Formula  System  Method  Remark  Activation energy from the adsorbed state [eV]  ΔETS vs. isolated reactants [eV]  Ea,rev [eV]  Overall energy barrier (largest rise from any state to a later one) [eV]
Si(100)-(2×1):Cl with one Cl per dimer atom  etch step (*Si)2(*SiCl)SiCl + CF3(g) → (*Si)2SiCl(CF3) + *SiCl• (CF3• breaking the Si-Si dimer bond), 1.18 nm² supercell  HSE06-D3(BJ)//r²SCAN+rVV10  this method missed its lab check on barriers; a lower path may exist; semilocal DFT tends to lower or remove radicals' barriers  0.94  0.80  0.97  0.94